Calculated properties

SiIOH on Si-terminated h-MoSi$_{2}$(10-11) by rev-vdW-DF2 → Bader charge on the adsorbate (net) -0.50 e, ΔΦ (after minus before adsorption) at one adsorbate per 1.07 nm² -0.25 eV, ω$_{max}$ of the adsorbate (harmonic) 3508 cm⁻¹
AlH(MeCp) adsorbed on Al/Sc-terminated Al3Sc(111) by rev-vdW-DF2 → Bader charge on the adsorbate (net) -0.21 e, ΔΦ (after minus before adsorption) at one adsorbate per 1.16 nm² -0.58 eV, ω$_{max}$ of the adsorbate (harmonic) 3153 cm⁻¹
cyclo-C(CH$_{2}$CH$_{3}$)CH$_{2}$CH$_{2}$CH$_{2}$CH$_{2}$_ads at the Rh(111) surface by rev-vdW-DF2 → Bader charge on the adsorbate (net) -0.01 e, ΔΦ (after minus before adsorption) at one adsorbate per 1.01 nm² -1.02 eV, ω$_{max}$ of the adsorbate (harmonic) 3015 cm⁻¹
Ta(N(CH3)2)3(NH3) adsorbed on N-terminated ε-TaN(10-11) by rev-vdW-DF2 → Bader charge on the adsorbate (net) 0.07 e, ΔΦ (after minus before adsorption) at one adsorbate per 1.96 nm² -1.05 eV, ω$_{max}$ of the adsorbate (harmonic) 3432 cm⁻¹
SbBr$_{3}$ on hydroxylated α-Al$_{2}$O$_{3}$(0001) with 15.3 bridging OH per nm², coverage 0.73 per nm², intact by r2SCAN+rVV10 → Bader charge on the adsorbate (net, positive for electron loss) -0.13 e, adsorbate-induced shift of the vacuum level 1.98 eV
HfHN on the Hf/N-terminated (100) surface of HfN by rev-vdW-DF2 (remark: the program warned about an electronic state) → Bader charge on the adsorbate (net) -0.87 e, ΔΦ (after minus before adsorption) at one adsorbate per 1.03 nm² 0.67 eV, ω$_{max}$ of the adsorbate (harmonic) 1319 cm⁻¹
Mo(CH$_{2}$CHCCH$_{2}$) adsorbed on the Mo (110) facet by rev-vdW-DF2 (remark: a bond is so stretched that an adsorbate may be little more than its pieces; some starts fell apart, so it may be short-lived) → Bader charge on the adsorbate (net) -1.37 e, ΔΦ (after minus before adsorption) at one adsorbate per 1.12 nm² -0.73 eV, ω$_{max}$ of the adsorbate (harmonic) 3020 cm⁻¹
EtCp adsorbed on Ru(0001) by rev-vdW-DF2 → Bader charge on the adsorbate (net) -0.31 e, ΔΦ (after minus before adsorption) at one adsorbate per 1.02 nm² -1.18 eV, ω$_{max}$ of the adsorbate (harmonic) 3097 cm⁻¹
CH$_{2}$CCC* on ScSi(010) (Sc/Si termination, cell with c < a < b) by rev-vdW-DF2 → Bader charge on the adsorbate (net) -2.35 e, ΔΦ (after minus before adsorption) at one adsorbate per 1.16 nm² 0.47 eV, ω$_{max}$ of the adsorbate (harmonic) 2974 cm⁻¹
aniline adsorbed on bare monoclinic HfO2(001), coverage 0.95 per nm², intact by r2SCAN+rVV10 (remark: the surface is metastable, as it has a lower form) → Bader charge on the adsorbate (net, positive for electron loss) 0.08 e, adsorbate-induced shift of the vacuum level -0.81 eV
EtSH adsorbed on bare bixbyite Y2O3(111), coverage 0.52 per nm², intact by r2SCAN+rVV10 (remark: at best metastable, as a reacted form is lower in r2SCAN+rVV10) → Bader charge on the adsorbate (net, positive for electron loss) -0.01 e, adsorbate-induced shift of the vacuum level -0.39 eV
CCCC on Si-terminated Mo$_{3}$Si(110) by rev-vdW-DF2 → Bader charge on the adsorbate (net) -3.41 e, ΔΦ (after minus before adsorption) at one adsorbate per 1.35 nm² 0.04 eV, ω$_{max}$ of the adsorbate (harmonic) 1269 cm⁻¹
star-C4 adsorbed on Si-terminated IrSi(011) (axes b < a < c), star-C4: three bare carbon atoms around a fourth by rev-vdW-DF2 → Bader charge on the adsorbate (net) -1.99 e, ΔΦ (after minus before adsorption) at one adsorbate per 1.57 nm² 0.05 eV, ω$_{max}$ of the adsorbate (harmonic) 1249 cm⁻¹
RuO$_{4}$/monoclinic WO$_{3}$(001) adsorption system, bare surface, coverage 0.92 per nm², intact by r2SCAN+rVV10 → Bader charge on the adsorbate (net, positive for electron loss) 0.01 e, adsorbate-induced shift of the vacuum level -0.42 eV
Mo(N(CH3)2)(NH3) adsorbed on Mo/N-terminated β-Mo2N(001) by rev-vdW-DF2 → Bader charge on the adsorbate (net) 0.05 e, ΔΦ (after minus before adsorption) at one adsorbate per 1.08 nm² -1.16 eV, ω$_{max}$ of the adsorbate (harmonic) 3419 cm⁻¹
SiH3(NiPr2) adsorbed on hydroxylated anatase TiO2(001), with 4.7 terminal OH per nm², coverage 0.78 per nm², intact by r2SCAN+rVV10 (remark: the real surface's reconstruction is left out) → Bader charge on the adsorbate (net, positive for electron loss) 0.14 e, adsorbate-induced shift of the vacuum level -0.81 eV